[transition-state theory with Eckart tunneling on ωB97M-V//ωB97X-D3(BJ)] vapor-phase conversion of GeH₄ and AlCl₃ into GeH₃Cl and AlHCl₂ by exchange of ligands (remark: not checked against measurements): base-10 logarithm of the limiting high-pressure rate constant k∞ in cm³ molecule⁻¹ s⁻¹ at 100 °C = -24.2, base-10 logarithm of the limiting high-pressure rate constant k∞ in cm³ molecule⁻¹ s⁻¹ at 200 °C = -21.8, base-10 logarithm of the limiting high-pressure rate constant k∞ in cm³ molecule⁻¹ s⁻¹ at 300 °C = -20.1, base-10 logarithm of the limiting high-pressure rate constant k∞ in cm³ molecule⁻¹ s⁻¹ at 400 °C = -19.0